Computed values

Calculations on NaGaSe2 in I4/mcm with WC yield a CBM effective mass of 0.32 m_e.

Calculations on CaPbSe2 in P4/mmm with r2SCAN yield a minimum optical phonon frequency ω_min at the Γ point (imaginary modes negative) of 52.47 cm^-1, an isotropic average of the lattice thermal conductivity tensor at 300 K of 3.299 W/mK, a phonon thermal conductivity κ_ph in the plane normal to c at 300 K of 3.287 W/mK, a κ_ph ∥ c at 300 K of 3.323 W/mK and an orientation-averaged phonon thermal conductivity at 300 K for isotopically pure material of 3.349 W/mK.